Computed values

PET-OMat-S (machine-learned potential) gives a neutral tellurium self-interstitial in hexagonal ordered W₀.₅Mo₀.₅Te₂ (P6̄m2, hexagonal) (24-atom simulation cell, with respect to the elemental phases) (remark: doubtful: it includes the strain energy of another functional's geometry) an energy of formation of 5.12 eV. DFT-r2SCAN gives a neutral antimony vacancy in rhombohedral Ti₃W₃Sb₂ (R32, rhombohedral) (32-atom simulation cell, with respect to the elemental phases) (remark: doubtful: it includes the strain energy of another functional's geometry) an energy of formation of 4.45 eV.